Simulation summary

Tl3AsSeS2 (Cm)
functional: MACE-MPA-0 (machine-learned potential)
remark: doubtful: the cell and its end members may not have kept one structure
energy of mixing from Tl3AsSe3 and Tl3AsS3 in the R3m structure: 2.077 meV/atom